We ran PBE0-D3(BJ)/SMD//B3LYP-D4 on the aqueous Si-O bond cleavage by F⁻ in the silylated oxide or low-k film cluster model Si(C2H5)(CH3)2-OSiH3 (3 further explicit waters, etchant at 1 mol/L, associative path) (remark: this method missed its lab check; the change with temperature is unreliable) and found that its log10 of the Eyring rate per bond in s⁻¹ (80 °C, 1 mol/L of etchant) is -3.5.